In$_3$Au (space group #223)
functional: PBEsol
remark: doubtful
density of states within about 0.2 eV of the Fermi energy: 0.435 states/eV per atom

ordered Ni$_2$Ge$_{0.25}$Si$_{0.75}$ (space group #44), under 4 GPa
functional: GFN1-xTB (tight binding)
volume per atom: 12.0 Å³/atom

ordered Sn$_{0.5}$Ge$_{0.5}$N (space group #46), biaxially strained by -1% in the (001) plane
functional: PET-OMAD-S+D3(BJ) (machine-learned potential)
volume per atom: 13.3 Å³/atom

RuPdCoFe (space group #47)
functional: PBEsol
calculated density: 10.83 g/cm³
mean nearest-neighbor separation: 2.573 angstrom
cell length a: 3.559 angstrom
lattice parameter b: 3.716 angstrom
cell length c: 3.736 angstrom
average Ru-site bond length (12 nearest neighbors): 2.596 angstrom

Zr$_2$HfN$_3$ (space group #139)
functional: SevenNet-0 (machine-learned potential)
volume per atom: 12.1 Å³/atom

SnMgO$_2$ (space group #99)
functional: PBE+D3(BJ)
cell length a: 3.864 angstrom
cell length c: 4.584 angstrom
calculated density: 4.246 g/cm³
mean nearest-neighbor separation: 2.057 angstrom

Si$_4$GeC$_3$ (space group #215)
functional: revTPSS
remark: doubtful: it includes the strain energy of another functional's geometry
E$_{form}$: 0.15 eV atom⁻¹

ordered W$_{0.25}$Mo$_{0.75}$S$_{1.75}$Se$_{0.25}$ (space group #156), +2% biaxial (0001) strain at constant perpendicular cell length
functional: PBE+D3(BJ)
remark: doubtful: the gap is so narrow that the bands may be inverted
CBM effective mass: 0.62 m_0

6H-SiC (space group #186)
functional: PBE0@PBE
theoretical E$_g$ (direct): 4.835 eV
observed: SiC (3C, F-43m): smallest direct gap = 6.0 eV (298 K)

AlPN$_2$ (space group #12)
functional: mBJ
theoretical E$_g$ (direct): 2.625 eV

ordered Sn$_{0.5}$Ge$_{0.5}$Bi$_2$Te$_4$, sheet
functional: LDA
electron affinity χ: 4.46 eV

VSnS4 (space group P3m1), spins alternating (10-10) planes
functional: LDA
net spin moment: 0.00 μB/atom